With PBEsol, we obtain for the (010) surface plane of Pb2STe (space group C2/m) (slab thickness = 17.6 Å) a mean distance to the nearest neighbour of 2.861 Å, a distance between the film's outermost nuclei of 16.09 Å and a shortest distance between two atoms of 2.744 Å.

With PBEsol, we obtain for the (110) surface plane of Fe2PtPd (space group Pmmm) (slab thickness = 4.3 Å) a mean distance to the nearest neighbour of 2.505 Å, a distance between the film's outermost nuclei of 2.275 Å and a shortest distance between two atoms of 2.459 Å.